First-principles data

SCAN gives GePdNi2Si2 (P4mm) a density of states within about 0.2 eV of the Fermi level of 0.447 states/eV per atom.

HSE06 predicts that Mg1 N1 Y3 (Pm$\bar{3}$m) has a formation energy of -0.80 eV per atom.

SOGGA11 predicts that Hg2 Se1 Te2 Zn1 (Imm2) (uniaxial [100] strain of -3.6%, laterally clamped) has a theoretical smallest direct gap of 0.316 eV.

PBEsol predicts that Cl6 Ge2 Rb1 Tl1 (R3) has a hole mass (harmonic mean over directions) of 0.308 m_e, a shear modulus (Hill average) of 4.19 GPa, a Young's modulus (Hill average) of 10.88 GPa, an elastic constant C11 of 14.01 GPa and an elastic constant C12 of 6.66 GPa.